Computed values

[HSE06] Mn₄AgO₈ [I4/m]: computed band gap in one spin channel = 3.29 eV
[r²SCAN] Cu₄Mn₃Ge₂ [P6̄2m]: Vzz at the Mn nucleus = 1.84 ×10²¹ V/m², (Vxx − Vyy)/Vzz at the Mn site = 0.75, Mn quadrupolar coupling constant CQ (absolute value) = 14.7 MHz, highest NQR transition frequency for Mn = 4.05 MHz, Vzz at the Ge nucleus = 8.73 ×10²¹ V/m², (Vxx − Vyy)/Vzz at the Ge site = 0.00
[r²SCAN] PbNa₃F₇ [Cm]: Vzz at the Pb nucleus = 6.72 ×10²¹ V/m², (Vxx − Vyy)/Vzz at the Pb site = 0.45
[r²SCAN] SnRhSb [P2₁/c]: CIE 1976 lightness = 76, CIELAB a* (+ red, − green) = 0.00, CIELAB b* (+ yellow, − blue) = -4, chroma C* = 4